First-principles data

According to EAM (force field), rhombohedral Co2Ag2Cu3 [R3m, No. 160] (remark: without LO-TO splitting) has a highest Γ-point phonon frequency of 275 1/cm.
At the MACE-MPA-0 (machine-learned potential) level, rhombohedral Nb2Co3Ag2 [R3m, No. 160] (remark: without LO-TO splitting) shows a highest Γ-point phonon frequency of 190 1/cm.
At the SevenNet-0+D3(BJ) (machine-learned potential) level, trigonal Hf4ZrS5Se5 [P3m1, No. 156] (remark: without LO-TO splitting) shows a highest Γ-point phonon frequency of 328 1/cm.
According to GFN1-xTB (tight binding), rhombohedral ordered WTe0.25S1.75 [R3m, No. 160] (remark: doubtful: it relaxed to a cell whose proportions differ from the given one's by over 8%; without LO-TO splitting) has a highest Γ-point phonon frequency of 433 1/cm.
According to MACE-MPA-0 (machine-learned potential), hexagonal Fe2CoPt [P-6m2, No. 187] (remark: without LO-TO splitting) has a highest Γ-point phonon frequency of 208 1/cm.
At the PBEsol level, MoNi3Cu4 [P-4m2] (remark: without LO-TO splitting) shows a highest Γ-point phonon frequency of 276 1/cm.
At the PBEsol level, cubic Ca8Ir [Fm-3m, No. 225] (remark: without LO-TO splitting) shows a highest Γ-point phonon frequency of 228 1/cm.
At the PET-OMat-S (machine-learned potential) level, NiPtBi2O8 [P2/m] (remark: without LO-TO splitting) shows a highest Γ-point phonon frequency of 642 1/cm.
According to MACE-MPA-0 (machine-learned potential), Y2Si2O7 [Fd-3m] (remark: without LO-TO splitting) has a highest Γ-point phonon frequency of 738 1/cm.
At the PET-OMat-S (machine-learned potential) level, tetragonal YMnRh2 [P4/mmm, No. 123] (remark: without LO-TO splitting) shows a highest Γ-point phonon frequency of 212 1/cm.
According to PET-OMat-S (machine-learned potential), NbIr2Al3 [P4/mmm] (remark: without LO-TO splitting) has a highest Γ-point phonon frequency of 405 1/cm.
According to PBEsol, cubic LaIn3 [Pm-3m, No. 221] (at the lattice parameters of CaIn3) (remark: without LO-TO splitting) has a highest Γ-point phonon frequency of 158 1/cm.